Within r2SCAN, cubic LiTaNi4 (F-43m) (spin-unpolarized) is found to have a heat of formation of -0.15 eV per atom.

orthorhombic TbNiGe3 (Cmmm) was studied in r2SCAN, where its heat of formation equals -0.62 eV per atom.

cubic Co2FeSb (Fm-3m) was studied in r2SCAN, where its heat of formation equals 0.06 eV per atom.

Within r2SCAN+U, orthorhombic TiVO4 (Cmmm) is found to have a heat of formation of -2.86 eV per atom.

orthorhombic ScTeCl (Pmmn) was studied in PBE, where its heat of formation equals -1.62 eV per atom.

Within PBE, β′-YMg7 is found to have a heat of formation of -0.05 eV per atom.

Within r2SCAN+rVV10, Hf9S (P-6m2) is found to have a heat of formation of -0.33 eV per atom.

Within r2SCAN, CaNi3Pt2 (P6/mmm) is found to have a heat of formation of -0.35 eV per atom.